Calculated properties

Calculations on Hf2CsS4 (space group P21/m, monoclinic) with r²SCAN yield a net moment of 0.00 μB per atom.
With r²SCAN, we obtain for Ag14Pd3Ba2 (space group R-3m, rhombohedral) a net moment of 0.00 μB per atom.
Calculations on Ag2PdSe (space group Cmcm, orthorhombic) with r2SCAN+rVV10 yield a net moment of 0.00 μB per atom.
With r²SCAN, we obtain for ordered LiSr0.75Ca0.25Ga0.75Al0.25N2 (space group P-1, triclinic) a net moment of 0.00 μB per atom.
With r²SCAN, we obtain for rhodium(III) oxide (space group Ia-3, cubic) a net moment of 0.00 μB per atom.
Calculations on Ca8Ba7GeO16 (space group Pmn21, orthorhombic) with r2SCAN0 yield a net moment of 0.00 μB per atom.
Calculations on Ba6Li2NF11 (space group P-3m1, trigonal) with r²SCAN yield a net moment of 0.00 μB per atom.
Calculations on PrPt4Tl (space group I4/mmm) with r²SCAN (remark: 4f moments left out) yield a net moment of 0.00 μB per atom.
With r2SCANh, we obtain for W3Ti2N5 (space group Cm, monoclinic) a net moment of 0.00 μB per atom.
With r²SCAN, we obtain for Ti2ON (space group P63/mmc, hexagonal) a net moment of 0.00 μB per atom.
With r2SCAN+rVV10, we obtain for Sn7As18 (space group R-3m, rhombohedral) a net moment of 0.00 μB per atom.
Calculations on BiAl40N39 (space group Cm) with r²SCAN yield a net moment of 0.00 μB per atom.